NiAs-type IrSn, +1% equibiaxial strain in (112̄0); MACE-MPA-0 (machine-learned potential); lowest optical-branch frequency at the BZ center (negative for an imaginary mode): 92.59 1/cm
BrCsO₆Pd (P312); r2SCAN; lowest optical-branch frequency at the BZ center (negative for an imaginary mode): 52.28 1/cm
InHgBi2Sb2 (Pm); r2SCAN; lowest optical-branch frequency at the BZ center (negative for an imaginary mode): 31.93 1/cm
BGaTi (P6̄m2), (0001) in-plane biaxial strain of +1%, no out-of-plane cell relaxation; MACE-MPA-0 (machine-learned potential); lowest optical-branch frequency at the BZ center (negative for an imaginary mode): 149.8 1/cm